DFT results

TaIrCoZn (F-43m)
functional: HSE06 hybrid DFT
calculated band gap: 0.00 eV

Hf2Al2C (R-3m, rhombohedral)
functional: HSE06 hybrid DFT
calculated band gap: 0.00 eV